DFT results

Compound  Symmetry  System  Theory  Remark  Formation enthalpy [eV]
MgIr2  P63/mmc  neutral Ir vacancy (12-fold site), 36-atom cell, Ir-rich  r²SCAN  -  1.23
La2CuGa4Al3  P-4m2  neutral Al vacancy (5-fold site), 30-atom cell, from the pure elements  HSE  doubtful: it includes the strain energy of another functional's geometry  0.22